DFT results

1. Sc10Zr5Ru10Ag9Ga (space group I4): PBEsol density 8.24 g/cm³, energy above competing phases 19 meV/atom, states at Fermi level 0.34 per eV per atom
2. CuZnNiTeO6 (space group Ibca): r2SCAN shear modulus 68 GPa, Young's modulus 180 GPa